Calculated properties

Compound	Symmetry	Theory	Result
MoW3Te8	Cm	r2SCAN+D3(BJ)	crystallographic density D_x 8.867 g/cm^3; mean nearest-neighbour distance 2.739 Å; lattice parameter a 12.56 Å; b-axis lattice constant 6.998 Å; lattice parameter c 15.53 Å; lattice angle β of the conventional cell 113.8 °
LiMn3C	Pm-3m	AM05	magnetic moment per atom 1.23 μ_B/atom